DFT results

We ran TM on the (11-20) LaY4Se5 surface (R-3m, rhombohedral) (8.1 Å film) (remark: doubtful: it includes the strain energy of another functional's geometry) and found that its surface energy σ is 1.05 J m-2.

When the (100) IrPd3 surface (I4/mmm, tetragonal) (5.8 Å film) is calculated with HSE06 (remark: doubtful: it includes the strain energy of another functional's geometry), the surface energy σ is 1.89 J m-2.

When kawazulite (Bi2Te2Se) is calculated with MS1, the calculated largest spacing between adjacent energy levels near the Fermi level is 0.374 eV and the calculated HOMO-LUMO energy gap ΔEHL is 0.374 eV. In the lab, Bi2Te2Se (R-3m) shows a band gap of 0.3 eV (n-type).

When the (001) surface of Sc6Ag5Sn (Immm) (14.4 Å film) is calculated with rev-vdW-DF2 (remark: doubtful: it includes the strain energy of another functional's geometry), the surface energy σ is 1.34 J m-2.

We ran HSE06 on v_Zn^0 (8-fold site) in SrMg6Zn4 (P-6m2, hexagonal) (33-atom cell, from the pure elements) (remark: doubtful: it includes the strain energy of another functional's geometry) and found that its formation enthalpy is 0.99 eV.

We ran PET-OMat-S (machine-learned potential) on C_N in RhCo3N (Pm-3m, cubic) (1 in 8) and found that its energy of substitution is 0.80 eV.

We ran HSE06 on v_O^0 in Ba2WInO6 (Fm-3m, cubic) (30-atom cell, from the pure elements) (remark: doubtful: it includes the strain energy of another functional's geometry) and found that its formation enthalpy is 3.76 eV.

When the (100) Cu2MnSiS4 surface (I-42m, tetragonal) (7.9 Å film) is calculated with PBEsol, the total magnetic moment per atom is 0.54 μB per atom.

We ran HSE03 on the (110) SrYAgSSe2 surface (Cmcm, orthorhombic) (3.9 Å film) and found that its calculated electronic band gap is 1.84 eV.

We ran PET-OMat-S (machine-learned potential) on W_Mo in Zr6MoAg (C2/m, monoclinic) (1 in 4) and found that its energy of substitution is 0.41 eV.

We ran PBEsol on Si_Zn in Ti2ZnN (P63/mmc, hexagonal) (1 in 8) and found that its density of states within about 0.4 eV of the Fermi energy is 0.492 states/eV per atom.

We ran rMS-RPBEl on the (110) surface of MgZrPtPd (F-43m) (6.9 Å film) and found that its calculated electronic band gap is 0.00 eV.

We ran r2SCAN on the (010) Ba2Pt2In surface (C2/c, monoclinic) (6.2 Å film) and found that its surface energy σ is 0.76 J m-2.

When Re_Mn in Ti2MnIr2CoAl2 (P-4m2, tetragonal) (1 in 4) is calculated with r2SCAN (remark: doubtful), the a is 4.253 Å, the c-axis lattice parameter is 5.996 Å, the average bond length at the dopant site (8 nearest neighbors) is 2.618 Å and the per-atom volume change ΔV/V0 is 0.888 %.

When a (110)-oriented film of Cs2LiFeCl6 (about 14 Å thick, with I for the outermost Cl) is calculated with HISS, the maximum local spin moment is 4.242 μ_B.

When KRbReBr6 (F-43m, cubic) is calculated with HSE06 (remark: not the ground state), the total magnetic moment per atom is 0.33 μB per atom.

When ordered CdSe0.5S0.5 (P3m1, trigonal) is calculated with PBEsol, the cell volume per atom is 26.5 Å³ per atom.

When a (101)-oriented film of Ta3WMn2 (about 12 Å thick ({310} on the underlying cubic axes)) is calculated with PBEsol+DMFT, the largest screened d-shell local moment in the paramagnetic phase is 3.243 μ_B and the instantaneous d-shell moment (maximum over sites) is 3.476 μ_B.

When the (110) PtNiSb4 surface (P2/m, monoclinic) (12.6 Å film) is calculated with WC (remark: doubtful: it includes the strain energy of another functional's geometry), the surface energy σ is 0.83 J m-2.

We ran vdW-DF-cx on Ge_P in BaFe2P2O8 (R-3, rhombohedral) (1 in 8) and found that its total spin magnetic moment of the cell is 33 μ_B and its maximum local spin moment is 3.630 μ_B.

When Ti3Pd3Ge2Si (P-62m) is calculated with r2SCAN, the density of states within about 0.2 eV of the Fermi energy is 0.420 states/eV per atom.

We ran r2SCAN on Ga6P5As (P31m, trigonal) and found that its conduction-band effective mass is 0.18 m₀.

We ran HSE06 on Y4PdCu2Zn (R-3m) (remark: doubtful: it includes the strain energy of another functional's geometry) and found that its E_form is -0.49 eV atom⁻¹.

When Ir_Nb in fergusonite lanthanum niobate (1 in 4) is calculated with PBEsol+SOC (remark: doubtful: the moment doesn't fit the electron count, so bands are partly filled on this k-mesh), the total spin magnetic moment of the cell is 0.942 μ_B, the maximum local spin moment is 0.500 μ_B and the maximum absolute local orbital moment is 0.133 μ_B.